compound  case  functional  QTAIM charge of the Ca atom with the defect in the 0 charge state [e]  QTAIM charge of the Ca atom with the defect in the -2 charge state [e]
cubic strontium titanate  substitutional Ca impurity at the Ti site (Ca_Ti)  DFT-r2SCAN  1.53  1.50